the W(CO)2 adsorbate on W(110) was studied in rev-vdW-DF2, where its shortest W(adsorbate)–W(surface) bond length equals 2.53 Å, its shortest adsorbate-to-substrate C–W bond distance equals 2.08 Å, its shortest adsorbate-to-substrate O–W bond distance equals 2.06 Å, its maximum W-C bond length within the adsorbate equals 2.45 Å, its maximum C-O bond length within the adsorbate equals 1.34 Å and its W–O bond length in the adsorbate equals 2.02 Å.
An O atom (bonded to 3 Ga at 1.86 to 1.89 Å) in amorphous multicomponent oxide with In, Ga and Zn cations in a mole ratio of 1:2:1 (defect-free quenched configuration #4) was studied in LAK on r2SCAN geometries (remark: such values missed their lab check; a learned potential made the glass), where its C_Q (e²qQ/h) of ¹⁷O equals 5.72 MHz.
The Hf vacancy in Al3Hf [No. 139] (TiAl3 prototype, Pearson symbol tI8) was studied in RPBE (remark: the same calculation in r2SCAN missed its lab check on diffusion in compounds), where its basal-plane migration energy equals 2.65 eV and its activation energy for diffusion in the basal plane (formation + migration), stoichiometric crystal at 300 °C equals 4.47 eV.
Within ωB97M-V//r2SCAN+rVV10, the reaction aniline → NHPh* + H* (by N-H scission) on hydroxylated (-111) surface of monoclinic HfO2 with terminal and bridging OH coverages of 2.3 and 2.3 nm⁻², respectively (A = 1.31 nm² per cell) (remark: r2SCAN+rVV10 missed its lab check on barriers; the adsorbed and transition states count from slightly different forms of the surface; the reference surface relaxed to a lower form; the surface rearranged as it relaxed) is found to have an activation energy from the adsorbed state of 1.14 eV.